{"compound": "F₆Rb₂Rh", "space_group": "#164", "system": "Liᵢ[0], 27-atom host supercell", "method": "r2SCAN0", "computed widest DOS gap near the Fermi level EF [eV]": 2.123, "computed HOMO-LUMO energy gap ΔEHL [eV]": 0.727, "net spin magnetic moment per cell [Bohr magnetons]": 2, "largest local magnetic moment (spin contribution) [Bohr magnetons]": 0.724}
{"compound": "Hf₂InPd₃", "space_group": "#164", "method": "DFT (PBEsol)", "electronic density of states near the Fermi level (within about 0.4 eV) [states/eV per atom]": 0.631, "Voigt–Reuss–Hill shear modulus [GPa]": 40.77, "Young's modulus E in the Hill approximation [GPa]": 112.5, "c11 [GPa]": 233.4, "c12 [GPa]": 135.2, "c13 [GPa]": 111.1}